r2SCAN, for its lowest face run on ordered Ba0.5Sr0.5Ca2Ru4Si4 in Amm2 finished: surface energy γ = 0.28 J m⁻², Φ = 2.37 eV
r2SCAN, for its lowest face run on Hf8Cd2Al2N5 in R3m finished: surface energy γ = 0.85 J m⁻², Φ = 4.45 eV